Simulation summary

HSE06 run on trigonal CsLa3O4F2 (space group #164) finished: theoretical band gap = 4.40 eV
r2SCAN run on tetragonal LaMnRuO6 (lanthanum manganese ruthenium oxide) (space group #129) finished: density = 5.89 g/cm³, energy above competing phases = 120 meV/atom, cohesive energy = 5.49 eV/atom
r2SCAN+U run on monoclinic Na2FeO3 (sodium iron oxide) (space group #9) finished: density = 3.38 g/cm³, energy above competing phases = 46 meV/atom
r2SCAN run on MnFe3 (space group P4/mmm) finished: density = 7.60 g/cm³, cohesive energy = 4.23 eV/atom, states at Fermi level = 0.642 per eV per atom
r2SCAN run on orthorhombic LiSiBO4 (space group #20) finished: formation energy = -2.72 eV per atom
PBE run on yavapaiite-type BaGe(PO4)2 (space group #12) finished: formation energy = -2.32 eV per atom
r2SCAN run on orthorhombic NaGe2N3 (space group #36) finished: density = 4.78 g/cm³, energy above competing phases = -124 meV/atom, cohesive energy = 4.21 eV/atom
r2SCAN run on Hf2Pd2AlBi (space group I-42d) finished: volume = 20.9 Å³ per atom